compound, space group, case, functional, remark, result
LaTiAsO2, "Cmcm, #63", "(001) slab, terminated by a half-occupied layer of LaAs over O", r²SCAN, -, outer atoms move out from slab middle (La) -0.25 Å; outer atoms move out from slab middle (As) 0.08 Å
Nb2VO6, "P4_2/mnm, #136", -, r²SCAN, -, energy above hull 0.0 meV/atom; cohesive energy 6.67 eV/atom; density 5.37 g/cm³
Ca2Sb, "I4/mmm, #139", "Te substitutional on Sb (Te_Sb), growth conditions giving the lowest defect formation energy", r2SCAN+rVV10 with HSE06 band edges, further charges may be stable, formation energy with Fermi level in mid gap 0.11 eV
BaAg2O2, "I4_1/amd, #141", C substitutional on O (C_O), HSE06, further charges may be stable, transition level above valence band (0/-1) 2.29 eV; transition level below conduction band (0/-1) 0.77 eV; transition level above valence band (-1/-2) 2.78 eV; transition level below conduction band (-1/-2) 0.28 eV
Cs2TeO4, "Pnma, #62", "(010) slab, terminated by O over Cs2TeO2, from the bulk band edges", HSE06, -, ionization energy 7.59 eV
monoclinic HfO2, -, complex formed by a F substitutional on O and a Ca substitutional on Hf (F_O–Ca_Hf), HSE06, the host may rearrange around Ca_Hf–F_O(+1), transition level above valence band (+1/-1) 0.94 eV; transition level below conduction band (+1/-1) 4.74 eV
Ca4(CN2)N2, "Pnma, #62", "Na substitutional on Ca (Na_Ca), Wyckoff 4c, x = 0.38, y = 0.25, z = 0.88", HSE06, further charges may be stable, transition level above valence band (+2/-1) 0.68 eV; transition level below conduction band (+2/-1) 2.11 eV
wurtzite GaN, "P6_3mc, #186", complex formed by a Cd substitutional on Ga and a Cd substitutional on Ga (Cd_Ga–Cd_Ga), HSE06, -, net spin moment (charge 0) 2 μB; net spin moment (charge -1) 1 μB; net spin moment (charge -2) 0 μB